Computed values

With r2SCAN+SOC, we obtain for the (100) face of V5Mo7 intermetallic (C2/m) (t_film = 12.9 Å) a work function of 4.62 eV.

Calculations on the (100) surface of LaPtGe3 (P2/m) (17.0 Å film) with HISS yield a work function of 4.22 eV.

With HSE06, we obtain for the (110) surface of Nb5Mo4Co (P4/mmm) (9.0 Å film) a work function of 4.59 eV.

Calculations on the (001) face of Nb10Mo intermetallic (C2/m) (t_film = 6.2 Å) with SG4 yield a work function of 3.59 eV.